When a sheet of W2S3Se (+2% biaxial strain in its plane) is calculated with rSCAN (remark: doubtful), the ionization energy is 5.92 eV. When a two-dimensional (2D) nanosheet of ordered InSe0.5S0.5 is calculated with DFT-LDA (remark: doubtful), the ionization energy is 6.29 eV. When a two-dimensional (2D) nanosheet of ZrSSe (+2% biaxial strain in its plane) is calculated with HSE06@PBE (remark: doubtful), the ionization energy is 6.44 eV. We ran GGA-PBEsol on a sheet of MgI2 (+0.8% uniaxial strain in its plane, at right angles to a shortest lattice vector) and found that its ionization energy is 6.38 eV. We ran GGA-PBE on a two-dimensional (2D) nanosheet of BiSbTe3 (+3% biaxial strain in its plane) and found that its ionization energy is 5.28 eV. We ran GGA-PBEsol on a two-dimensional (2D) nanosheet of CaCl2 (+1.5% uniaxial strain in its plane, at right angles to a shortest lattice vector) and found that its ionization energy is 8.14 eV. We ran GGA-PBE on a sheet of Ga6TeS2Se3 (remark: doubtful) and found that its ionization energy is 5.74 eV. When a two-dimensional (2D) nanosheet of MoS2 is calculated with GGA-PBE, the ionization energy is 5.92 eV. When a two-dimensional (2D) nanosheet of ordered In0.75Ga0.25Se0.75S0.25 is calculated with GGA-PBEsol (remark: doubtful), the ionization energy is 6.01 eV. When a two-dimensional (2D) nanosheet of ordered W0.25Mo0.75S0.25Se1.75 (+2% biaxial strain in its plane) is calculated with WC (remark: doubtful), the ionization energy is 5.50 eV. When a two-dimensional (2D) nanosheet of WSeTe (-2.4% biaxial strain in its plane) is calculated with GGA-PBE, the ionization energy is 4.67 eV. When a two-dimensional (2D) nanosheet of GeTaVS6 (+6% uniaxial strain in its plane, at right angles to a shortest lattice vector) is calculated with GGA-PBE, the ionization energy is 5.76 eV. We ran DFT-LDA on a two-dimensional (2D) nanosheet of GeSSe (+1.5% biaxial strain in its plane) (remark: doubtful) and found that its ionization energy is 6.22 eV. When a two-dimensional (2D) nanosheet of SnZrHfS6 is calculated with HSE, the ionization energy is 7.26 eV. We ran GGA-PBE on a two-dimensional (2D) nanosheet of Bi3SbS6 (remark: doubtful) and found that its ionization energy is 6.24 eV. When a sheet of NaInI4 is calculated with GGA-PBEsol, the ionization energy is 6.26 eV. We ran GGA-PBE on a two-dimensional (2D) nanosheet of MoW2S3Se3 (+2.4% uniaxial strain in its plane, at right angles to a shortest lattice vector, other dimensions held) (remark: doubtful) and found that its ionization energy is 5.35 eV. We ran GGA-PBE on a two-dimensional (2D) nanosheet of MoO3 (+2.25% biaxial strain in its plane) and found that its ionization energy is 8.62 eV. We ran GGA-PBE on a two-dimensional (2D) nanosheet of Bi2SeTe2 and found that its ionization energy is 5.49 eV. When a sheet of GeSe is calculated with revPBE, the ionization energy is 4.45 eV. We ran GGA-PBE on a two-dimensional (2D) nanosheet of ordered W0.5Mo0.5Se2 (+2.4% biaxial strain in its plane) and found that its ionization energy is 5.30 eV. When a two-dimensional (2D) nanosheet of ordered SnS0.5Se0.5 (on the lattice of Ge2SSe) is calculated with DFT-LDA, the ionization energy is 4.32 eV. We ran r²SCAN on a two-dimensional (2D) nanosheet of ordered GeS0.5Se0.5 and found that its ionization energy is 4.86 eV. We ran PW91 on a sheet of GeSnSe4 and found that its ionization energy is 5.76 eV.